crystal; case; method; remark; ¹¹⁵In quadrupolar coupling constant C_Q [MHz]; asymmetry ηQ of the quadrupole coupling tensor
In2O3 in the amorphous state; "In atom (neighbours O at 2.02, 2.08, 2.12, 2.20 and 2.24 Å; nearest metal In at 3.22 Å; 2.21 Å from the defect) at an O vacancy (charge +2; the missing O was bonded to 3 In; nearest metals In at 2.2 Å, In at 2.4 Å, In at 2.6 Å, In at 3.2 Å and In at 3.6 Å)"; HSE06 on r2SCAN geometries; "such values missed their lab check, which had only other elements; a learned potential made the glass"; -278; 0.60